Calculated properties

r²SCAN gives F(O)-Ge(La) in A-type lanthana (charge 0, on the O site with 4 La at 2.37 to 2.45 Å) (remark: such values missed their lab check, which had only other elements) an initial-state La 3d binding-energy shift from the perfect crystal (mean over 2 atoms 3.3 Å from the defect's centre) of 0.17 eV, an initial-state La 3d binding-energy shift from the perfect crystal (one atom 3.4 Å from the defect's centre) of 0.14 eV, an initial-state La 3d binding-energy shift from the perfect crystal (mean over 2 atoms 4.2 Å from the defect's centre) of 0.11 eV, an initial-state La 3d binding-energy shift from the perfect crystal (one atom 5.3 Å from the defect's centre) of -0.33 eV and an initial-state La 3d binding-energy shift from the perfect crystal (one atom 5.4 Å from the defect's centre) of -0.29 eV.